First-principles data

Crystal; Case; Method; Remark; Result
amorphous In2O3; "O atom (bonded to 4 In; 3.63 Å from the defect) at an O vacancy (charge +2; the missing O was bonded to 3 In; nearest metals In at 2.0 Å, In at 2.1 Å, In at 2.2 Å, In at 3.4 Å and In at 3.6 Å)"; r²SCAN; "such values missed their lab check; a learned potential made the glass"; "¹⁷O C_Q -1.53 MHz; quadrupolar asymmetry 0.11"
In-Ga-O in the amorphous phase (In:Ga at. ratio 1:2); O atom (bonded to 1 In and 3 Ga at 1.89 to 2.45 Å), defect-free, quenched sample 7; r²SCAN; "such values missed their lab check; a learned potential made the glass"; "¹⁷O C_Q 3.30 MHz; quadrupolar asymmetry 0.74"
a-InGaZnO (In:Ga:Zn = 2:3:1); "O atom (bonded to 2 In and 1 Ga; 3.19 Å from the defect) at an O vacancy with one H 3.4 Å away (charge -1; as H on metal; the missing O was bonded to 2 In, 1 Ga and 1 Zn; the metals nearest to the vacant site are In at 1.5 Å, In at 1.8 Å, In at 2.6 Å, In at 2.8 Å and Ga at 3.4 Å)"; r²SCAN; "such values missed their lab check; a learned potential made the glass; metals trap two of the electrons, and in HSE06 such forms are almost never as stable as charge +1"; "¹⁷O C_Q 5.89 MHz; quadrupolar asymmetry 0.40"
Ga-Zn-O in the amorphous phase (Ga:Zn at. ratio 1:5); "O atom (neighbours Ga at 1.81 Å (which has 4 O), Zn at 1.95 Å (4 O), Zn at 1.95 Å (4 O); 3.18 Å from the defect) at an O vacancy holding one H (charge +1; as H on metal; the missing O was bonded to 1 Ga and 3 Zn; nearest metals Zn at 1.7 Å, Zn at 2.1 Å, Zn at 2.2 Å, Ga at 3.0 Å and Zn at 3.4 Å)"; LAK on r2SCAN geometries; "such values missed their lab check; a learned potential made the glass; the sign means little, as η is near 1"; "¹⁷O C_Q -5.17 MHz; quadrupolar asymmetry 0.95"
amorphous In-Zn oxide (In:Zn = 5:1); "O atom (bonded to 4 In; 3.12 Å from the defect) at interstitial H (charge -1; as a hydroxyl; nearest metals Zn at 2.4 Å, In at 2.6 Å, In at 2.9 Å, In at 3.0 Å and In at 3.0 Å)"; LAK on r2SCAN geometries; "such values missed their lab check; a learned potential made the glass; the structure isn't a minimum in HSE06; it may ionize in a larger cell; metals trap two of the electrons, and in HSE06 such forms are almost never as stable as charge +1; includes a lasting rearrangement of the glass"; ¹⁷O C_Q -1.85 MHz
a-InGaZnO (In:Ga:Zn = 10:1:1); "O atom (bonded to 3 In and 1 Zn; 3.02 Å from the defect) at an O vacancy holding one H (charge +1; as H on metal; the missing O was bonded to 3 In and 1 Zn; nearest metals In at 2.2 Å, In at 2.3 Å, Zn at 2.7 Å, In at 2.7 Å and Zn at 3.6 Å)"; r²SCAN; "such values missed their lab check; a learned potential made the glass"; "¹⁷O C_Q -2.99 MHz; quadrupolar asymmetry 0.86"
amorphous In-Ga oxide (In:Ga = 3:1); "O atom (bonded to 4 In; 3.53 Å from the defect) at interstitial H (charge +1; as a hydroxyl; nearest metals In at 2.7 Å, In at 2.7 Å, In at 2.8 Å, In at 2.9 Å and In at 3.0 Å)"; HSE06 on r2SCAN geometries; "such values missed their lab check; a learned potential made the glass; includes a lasting rearrangement of the glass"; ¹⁷O C_Q -1.24 MHz
amorphous In-Ga oxide (In:Ga = 2:1); O atom (bonded to 3 In at 2.06 to 2.15 Å), defect-free, quenched sample 6; HSE06 on r2SCAN geometries; "such values missed their lab check; a learned potential made the glass"; ¹⁷O C_Q 3.84 MHz